Simulation summary

formula  symmetry  case  functional  remark  result
GaRu₅Ti₄  P4/mmm, tetragonal  Al substituting for Ga (AlGa), 1 in every 4 substituted  r2SCAN meta-GGA  -  energy of substitution -0.65 eV
MnFe  P-6m2  (11-20) surface, 4.9 Å film  N12  doubtful  net magnetic moment μ 0.97 μ_B/atom